rev-vdW-DF2 predicts that the dissociation of adsorbed CH3NC(CH3)NCH2 into adsorbed CH3NC(CH3)NCH and H on Co(0001) has a C-H separation at the saddle point for the dissociating bond of 1.58 Å, a magnitude of the TS imaginary frequency with the slab atoms held fixed of 835 cm⁻¹, a Bader charge on the adsorbate in the transition state (net) of -0.68 e and a zero-point energy correction to the forward activation energy of -0.14 eV.